DFT results

Formula & Symmetry & System & Theory & Vacuum work function [eV] \\
\hline
Ca$_{2}$NiPd$_{2}$(010) slab & Cmce & nonmagnetic calculation & DFT (r2SCAN) & 2.8 \\
VMn$_{2}$Ge$_{3}$(041) slab & Cmmm & - & DFT (r2SCAN) & 4.3 \\
ZrPdGe(112) slab & Pnma & - & DFT (r2SCAN) & 4.3 \\
AuPb & P63/mmc & (11-22) surface & DFT (r2SCAN) & 3.9 \\
orthorhombic NiGe(111) slab & Pnma & nonmagnetic calculation & r2SCAN+rVV10 & 4.7 \\
Cs$_{4}$O(101) slab & I4$_{1}$/amd & - & r2SCAN+rVV10 & 1.8 \\
MnPd$_{4}$(010) slab & Cmmm & - & DFT (r2SCAN) & 4.9 \\
Li$_{2}$IrIn$_{8}$(113) slab & P4/mmm & - & DFT (r2SCAN) & 4.0 \\
Ti2Ni3P3 & Pnma & (410) surface, no spin & DFT (r2SCAN) & 4.6 \\
Ti4Al5 & I4/mmm & (301) surface & DFT (r2SCAN) & 4.5 \\
Ti$_{4}$AlC$_{2}$(023) slab & Cmcm & - & DFT (r2SCAN) & 3.7 \\
Ag$_{2}$TeSe$_{2}$(10$\bar{1}$) slab & C2/m & - & r2SCAN+rVV10 & 4.7 \\
CaAg$_{3}$Ga$_{2}$(201) slab & Cmmm & - & DFT (r2SCAN) & 3.9 \\
Sc$_{3}$GeN$_{2}$(10$\bar{1}$2) slab & P6$_{3}$/mmc & - & DFT (r2SCAN) & 3.1 \\
TaW$_{3}$(112) slab & Immm & - & DFT (r2SCAN) & 4.8 \\
TaRu$_{2}$(001) slab & I4/mmm & - & DFT (r2SCAN) & 3.9 \\
Hf$_{3}$CuSi$_{3}$(001) slab & C2/m & - & DFT (r2SCAN) & 4.8 \\
LaHg2 & P6/mmm & (10-12) surface & DFT (r2SCAN) & 3.1 \\
ZrGe2 & Cmcm & (131) surface & DFT (r2SCAN) & 4.3 \\